formula	theory	remark	thermochemical reaction threshold ΔE(0 K) [eV]
dissociative electron attachment to gas-phase ReO₂H yielding H⁻ and ReO₂	ωB97M-V//ωB97X-D3(BJ)	not checked against measurements; a ground state's spin is unsure	2.57
the gas-phase dissociative electron attachment e⁻ + SbH2Br → SbH2⁻ + Br	B2GP-PLYP-D3(BJ)//ωB97X-D3(BJ)	not checked against measurements	1.42
gas-phase dissociative ionization e⁻ + GaMe2(NH3) → GaMe2 + NH3⁺ + 2 e⁻	B2GP-PLYP-D3(BJ)//ωB97X-D3(BJ)	not checked against measurements	10.60
dissociative electron attachment to gas-phase GeBr₃ yielding Br⁻ and GeBr₂	CCSD(T)//ωB97X-D3(BJ)	not checked against measurements	-1.84